DFT results

| Formula | Space group | Theory | Volume [Å³ per atom] |
|---|---|---|---|
| PtOS | P3m1 | rev-vdW-DF2 | 14.2 |